At the LAK level, Cs$_{2}$TlCl$_{5}$ in I4mm (under uniaxial strain of +0.75% in the [110] direction) shows an average electron effective mass of 0.65 m₀.
According to r²SCAN, Ca$_{5}$S$_{4}$Se in C2/m (remark: doubtful) has an average electron effective mass of 0.42 m₀.